Formula; Symmetry; Method; Mean bond length between the Cs site and its 6 nearest neighbours [Å]
Cs6H2ClF3; Cm; HSE06; 3.177
Cs₂Rb₂AuBr₂Cl; P2/m, no. 10; HSE06; 3.567